With DD-RSH-CAM, we obtain for AgNCO in P2₁/m, #11 a computed maximum gap around the Fermi energy of 5.928 eV and a computed HOMO-LUMO energy gap ΔEHL of 5.928 eV.
With SG4, we obtain for the (010) surface of RbGeF2Cl in P21/m (9.0 Å film) (remark: doubtful: it includes the strain energy of another functional's geometry) a surface formation energy of 0.1 J/m^2.
With DFT-PBEsol, we obtain for Co₃Ni₂ in R3̄m, #166 a unit-cell edge length a of 2.447 Å, a unit-cell edge length c of 30.06 Å, a crystallographic density Dx of 9.405 g/cm³, an average nearest-neighbour interatomic distance of 2.446 Å and a smallest interatomic separation of 2.445 Å.
With PET-OMAD-S (machine-learned potential), we obtain for SrCa₂Zn₂Ga₂ in R3̄m, #166 an arithmetic mean of the Voigt and Reuss shear moduli of 22.25 GPa, a modulus of elasticity (Hill average) of 53.91 GPa, a stiffness matrix element C11 of 88.66 GPa, a stiffness matrix element C12 of 19.48 GPa, a stiffness matrix element C13 of 22.65 GPa and a stiffness matrix element C33 of 25.56 GPa.
With TM, we obtain for Ta₄Nb₄Co in I4/mmm, #139 a computed bandgap energy of 0.0 eV.
With DFT (r2SCAN), we obtain for the (10-10) surface of Hf3Cu4Si2 in P-62m (21.6 Å film) a vacuum work function of 3.5 eV.
With DFT (r2SCAN), we obtain for the (001) surface of YRuO3 in Pnma (7.7 Å film) (remark: doubtful: the cells may be in different spin or electronic states, so their differences needn't come from the stated change) a vacuum work function of 4.1 eV.
Calculations on PtAu3 in R-3m with DFT-PBEsol yield a mean atomic volume of 16 Å^3/atom.
Calculations on Mg(Sb) in Rb₂SbF₅ in Cmcm, #63 (1-in-4 replacement) with hybrid DFT (HSE06) yield an energy of substitution of -1.9 eV.
Calculations on Au(Cu) in TiAgCu₄ in F4̄3m, #216 (1-in-16 replacement) with PET-OMat-S (machine-learned potential) yield an energy of substitution of 0.0 eV.
Calculations on VCd₃Ga₃ in R3̄m, #166 with hybrid DFT (HSE06) yield an average DOS within approximately ±0.4 eV of the Fermi level of 0.318 states/eV per atom and a frequency of the highest optical mode at Γ in the computed cell of 249.6 1/cm.
Calculations on Cs₈S₂TeSe in C2/m, #12 with DFT-PBEsol (remark: doubtful: it relaxed to a cell whose proportions differ from the given one's by over 8%) yield an enthalpy of formation of -1.1 eV per atom.
Calculations on a free-standing 2D crystal of CaSn₂S₅ in Pmmn, #59 (2-layer-thick film) with optB88-vdW yield a CBM effective mass of 0.29 mₑ.
Calculations on Mg₂GaAlIn₂O₈ in Cm, #8 with DFT-PBEsol yield a reciprocal of the direction-averaged inverse hole effective mass of 1.417 mₑ, a median of the energy distribution of optical transitions of 8.864 eV and a ΔH_mix relative to Mg₂GaAl₃O₈ (R3m) and Mg₂GaIn₃O₈ (R3m) of 38.35 meV per atom.
With r2SCAN+SOC, we obtain for the (10-10) surface of Ba2Au6Ge3 in P-62m (20.5 Å film) (remark: doubtful: it includes the strain energy of another functional's geometry) a surface formation energy of 0.5 J/m^2.
With DFT (r2SCAN), we obtain for Co₃Ga₂Ge₂ in Immm, #71 a bulk modulus B0 of 161 GPa.